Computed values

compound; space group; case; theory; remark; result
a-SiO2 (4.1 OH/nm²); -; band of the O-H stretch of weakly hydrogen-bonded OH bonded to Si (one mode per cell) at the reacting site after the step O-H* + SiHCl3 → O-SiHCl2* + HCl, lateral cell size 1.5 nm²; r2SCAN+rVV10; "such values missed their lab check in r2SCAN+rVV10; one small patch, and a learned potential made the glass; the product may have lower forms"; "wave number (harmonic) 3700 cm^-1; vibrational wavenumber in the harmonic approximation with hydrogen exchanged for deuterium 2696 cm^-1"
diamond cubic Si; Fd-3m, no. 227; Cl interstitial adjacent to substitutional Se (Cl(i)–Se(Si)), charge +1, Cs symmetry, local vibrational mode: the only one, mainly a stretch of Si-Cl; DFT-r2SCAN; -; "wave number within the harmonic approximation 559 cm^-1; harmonic frequency calculated in the 64-atom host supercell with one k-point 562 cm^-1; harmonic wavenumber (³⁷Cl in place of ³⁵Cl at the defect's Cl) 552 cm-1; harmonic LVM frequency ω with one ³⁰Si instead of ²⁸Si at a distance of 2.05 Å from the defect Cl atom 551 cm^-1"